Computed values

crystal; case; theory; remark; result
amorphous Ga-Zn mixed oxide with a molar Ga-to-Zn ratio of 2:1; "Ga atom (bonded to 4 O; 3.17 Å from the defect) at interstitial H (charge -1; as H on metal; nearest metals Ga at 1.6 Å, Ga at 2.5 Å, Ga at 2.9 Å, Ga at 3.0 Å and Ga at 3.2 Å)"; DFT-r2SCAN; "such values missed their lab check; a learned potential made the glass; usually not the lowest form at this charge"; "⁷¹Ga quadrupole coupling constant (C_Q) 18.3 MHz; electric field gradient asymmetry parameter 0.70"
amorphous In-Ga mixed oxide with a molar In-to-Ga ratio of 1:5; "Ga atom (bonded to 4 O; 3.91 Å from the defect) at interstitial H (charge -1; as a hydroxyl; nearest metals Ga at 2.4 Å, Ga at 2.5 Å, Ga at 2.5 Å, Ga at 2.7 Å and Ga at 2.8 Å)"; LAK on r²SCAN geometries; "such values missed their lab check; a learned potential made the glass; metals trap two of the electrons, and in HSE06 such forms are almost never as stable as charge +1"; ⁷¹Ga quadrupole coupling constant (C_Q) 27.1 MHz